DFT results

hybrid DFT (HSE06) predicts that Bi on Si's site next to Zn on Si's site in diamond cubic Si (Fd-3m) (in its lowest form at each charge) has a P_min (q = 0), lowest principal value of the elastic dipole tensor P_ij (P > 0 for expansion) of 6.0 eV, a P_2 (q = 0), elastic dipole tensor eigenvalue with P_1 ≤ P_2 ≤ P_3 (positive for expansion) of 11.9 eV and a largest principal value of the elastic dipole tensor in charge state 0 (positive for lattice expansion) of 13.6 eV.

LAK on r²SCAN geometries predicts that a hydroxyl's H at an O vacancy holding two H (charge +2) in amorphous Ga-Zn oxide (Ga:Zn = 1:2) (remark: such values missed their lab check, which had only other elements; a learned potential made the glass; some sites include a lasting rearrangement of the glass) has a ²H nuclear quadrupole coupling constant C_Q (mean absolute value, 7 sites) of 0.228 MHz, a smallest absolute ²H quadrupole coupling constant C_Q among 7 sites of 0.149 MHz, a largest absolute ²H quadrupole coupling constant C_Q among 7 sites of 0.288 MHz and a 1σ width of the distribution of ²H quadrupolar coupling (C_Q) magnitudes over 7 sites of 0.060 MHz.

r²SCAN+rVV10 predicts that NaCl-type Al0.75Sc0.25N with 2.08% Mg and 2.08% Hf substitution on the cation sublattice (0 GPa, Al34Sc12HfMgN48 quasirandom supercell, single configuration) (remark: this method missed its lab check) has a relative energy with respect to the wurtzite phase of 145.3 meV per formula unit.

DFT-PBEsol predicts that an isolated Re adatom on Cu(111) (remark: the same calculation in r2SCAN+rVV10 missed its lab check on metal adatoms) has an atomic adsorption energy with respect to the isolated atom (negative means binding) of -3.325 eV.

PBEsol on HSE06 geometries gives Zr substituting for Al neighboring a N self-interstitial (Zr_{Al}–N_{i}) in w-aluminum nitride (charge -1, spin 1/2, about C1 symmetry, nucleus: N with 3 Al at 1.76 to 2.00 Å and 1 Zr at 2.05 Å, part of the defect, 2.06 Å from the atom with the most spin) (remark: this charge is never the stable one) an isotropic part of the nitrogen-14 hyperfine tensor of 28.3 MHz, a dipolar hyperfine coupling T of ¹⁴N (A∥ = A_iso + 2T) of 20.2 MHz, a ¹⁴N nuclear quadrupole coupling constant of 1.92 MHz and a Voronoi spin population of the atom of 0.371 electrons.

RPBE//rev-vdW-DF2 predicts that the elementary step PFO* + * → PO* + F* on Pt(111) has an activation energy from the adsorbed reactant of 1.03 eV.

transition-state theory on r²SCAN+rVV10 predicts that an isolated Cl adatom on W(100) (remark: this method missed its lab check on barriers; a lower route may have been missed; the slab's magnetism may be an artefact) has a single-path hopping rate in the most favourable direction at 25 °C of 2.2e+06 s⁻¹, a single-path hopping rate in the most favourable direction at 100 °C of 4.3e+07 s⁻¹, a single-path hopping rate in the most favourable direction at 250 °C of 1.2e+09 s⁻¹ and a single-path hopping rate in the most favourable direction at 400 °C of 8.1e+09 s⁻¹.

harmonic transition-state theory on optB88-vdW//rev-vdW-DF2 predicts that the reaction AlH3(N(CH3)3)* → AlH2(N(CH3)3)* + H* on Al-terminated Al3Ti(110) precovered with 7.1 Br per nm² (surface cell area 1.4 nm²) (remark: the same calculation in rev-vdW-DF2 missed its lab check on clean surfaces' barriers; the layer has a lower arrangement that the search missed; the surface itself rearranges; the layer rearranges into a higher form than its reference, and a lower one may exist; the search may have missed a lower arrangement of the layer; may include a further rebuilding of the surface; may be too fast, as any rise to the separated fragments isn't counted) has a log10 of the reactive uptake coefficient at 300 °C, excluding site blocking by the layer of 0.0.

harmonic transition-state theory on RPBE//rev-vdW-DF2 predicts that CH2CCHCCH2(ads) → CH2CCHCCH(ads) + H(ads) on NiSi(010) (Ni/Si termination, b < a < c) (remark: the barrier may be too low, as DFT didn't follow the whole path) has a log10(k_1/s⁻¹), forward step, T = 200 °C of 0.6, a log10(k_1/s⁻¹), forward step, T = 300 °C of 2.8, a log10(k_1/s⁻¹), forward step, T = 400 °C of 4.4 and a 300 °C reverse rate constant per site at unit coverages, log10(k/s⁻¹) of 3.7.

DFT-PBEsol predicts that the band of the symmetric C-H stretch of CH3 bonded to N (5 modes per cell) at the reacting site after the step Hf(NMe2)4 → Hf(NMe2)3* + NMe2* on bare Ir(111) (1.0 nm² cell) (remark: the product may have lower forms) has an average bond length for the stretching mode of 1.114 Å.

HSE06 on r²SCAN+rVV10 geometries gives a Pbcn-phase Hf0.5Zr0.5O2 supercell with substitutional doping of 3.12 Al per 100 cations and 1.56 H per 100 anions (0 GPa, Zr16Hf15AlO63H quasirandom supercell, single configuration) (remark: not checked against measurements) a calculated energy gap (counting any defect levels) of 5.87 eV.

r²SCAN-D4/SMD//B3LYP-D4 gives hydrolysis of the Al–N bond in the AlN cluster model AlCl2(H2O)-NHAl(OH)2(H2O) by H2O in aqueous solution (extra explicit H2O: 3, medium: pure water, reaction: hydrolysis) (remark: this method missed its lab check; the metal has fewer neighbors than in many solids, so may react far more easily than its film; the metal may hold too few waters; ωB97M-V's barriers on metals are below measured ones; forms with a further bridge, which can be much lower, were left out) a largest free energy barrier at 25 °C measured from the reactants or any preceding minimum of 57.6 kJ/mol and a base-10 logarithm of the per-bond Eyring rate (s⁻¹) in neat water at 25 °C of 2.7.